DFT results

With ωB97X-D3(BJ), we obtain for the gas-phase protolysis WH3(O)F + H2 → WH4(O) + HF a new W–H bond length in the first product of 1.78 Å, a MBO of the newly formed W–H bond in product 1 of 0.95, a W Hirshfeld charge (first product) of 0.59 e, a H-F distance (new bond, second product) of 0.93 Å and a Mayer bond order of the second product's new hydrogen–fluorine bond of 0.97.
Calculations on the transition state of the gas-phase protolysis WH2Cp2 + CH3C(O)OH → WH(CH3C(O)O)Cp2 + H2 (singlet path) with ωB97X-D3(BJ) yield a d(W–H) of the breaking bond of 2.30 Å, a Mayer bond order of the breaking W–H bond of 0.20, a d(H–O) of the breaking bond of 1.82 Å, a Mayer bond order of the breaking H–O bond of 0.00, a length of the forming W–O bond of 2.77 Å and a Mayer bond index for the forming W-O bond of 0.27.
With ωB97X-D3(BJ), we obtain for the gas-phase protolysis WH2Cp2 + (CH3)3CNH2 → WH((CH3)3CNH)Cp2 + H2 a W–H bond distance (reacting bond, first reactant) of 1.70 Å, a BO_Mayer(W–H) of the reacting bond in reactant 1 of 0.90, a q(W) (Hirshfeld, reactant 1) of 0.17 e, a d(H–N) of the reacting bond in the second reactant of 1.02 Å and a second-reactant Mayer bond order for the H–N bond that undergoes reaction of 0.99.